crystal	system	theory	remark	Hirshfeld charge of the N atom (in the top atomic layer) [e]	Hirshfeld charge of the N atom (in the third atomic layer (between the dimer rows)) [e]	Hirshfeld charge of the N atom (in the third atomic layer (under a dimer row)) [e]	Hirshfeld charge of the N atom (in the fourth atomic layer (between the dimer rows)) [e]	Hirshfeld charge of the N atom (in the fourth atomic layer (under a dimer row)) [e]	Hirshfeld charge of the N atom (in the sixth atomic layer) [e]
H-covered Si(001)-2×1, strained by −3.0% in its plane	neutral N atom on Si's site, 2.22 nm² cell	r2SCAN+rVV10	includes a rearrangement of the surface	-0.22	-0.32	-0.32	-0.31	-0.24	-0.31